Computed values

Calculations on the rhombohedral As4GaIn4P (11-20) surface (space group #160) (8.4 Å slab) with PBEsol yield a calculated band gap of 1.00 eV.
Calculations on monoclinic B2GaInN4 (space group #6) with HSE06@PBE yield a calculated band gap of 3.02 eV.
With r²SCAN, we obtain for the (010) surface of TiSiN2O (space group Cc) (11.6 Å film) a calculated band gap of 2.21 eV.
Calculations on a film with its surfaces parallel to the (100) planes of AlSb (~14 Å thick, outermost Sb replaced by Bi) with PW91 yield a calculated band gap of 0.00 eV.
Calculations on monoclinic GeMg2N4Si (space group #7) with PBE0@PBE yield a calculated band gap of 5.47 eV.
With LAK, we obtain for orthorhombic MgSSeZn (space group #24) a calculated band gap of 3.29 eV.
With PBEsol, we obtain for trigonal Cs4I8In3Tl (space group #164) a calculated band gap of 2.31 eV.
Calculations on the tetragonal CdMgTe2 (110) surface (space group #122) (4.6 Å slab) with HSE06@PBE yield a calculated band gap of 3.11 eV.
Calculations on a film with its surfaces parallel to the (11-20) planes of InLiS2 (thickness t ≈ 8 Å (ordered-cell indices), O substitution at the outermost S sites) with HSE06@PBE yield a calculated band gap of 3.42 eV.
Calculations on SrHfBi6 (space group P4/mmm) with LAK yield a calculated band gap of 0.00 eV.
Calculations on MgZnO2 (space group P3m1) with HSE06@PBE yield a calculated band gap of 3.42 eV. In experiments on Mg0.5Zn0.5O (alloy), the band gap is 4.5 eV (film, metastable solid solution).
Calculations on a (0001) slab of low quartz (O2Si) (7.3 Å slab) with HSE06@PBE yield a calculated band gap of 5.52 eV. Experimentally, bulk O2Si (quartz, P3121) has a band gap of 9.0 eV (approximate).